With PBEsol on HSE06 geometries, we obtain for antisite silicon on the nitrogen sublattice next to substitutional titanium on the silicon site (Si_N–Ti_Si) in beta-silicon nitride (q = 0, S = 1/2, 3-fold coordinated N site with a mean Si–N distance of 1.73 Å, approximate Cs symmetry) a sum of N atomic spin populations of 0.11 electrons, a sum of Si atomic spin populations of 0.11 electrons and a sum of Ti atomic spin populations of 0.78 electrons.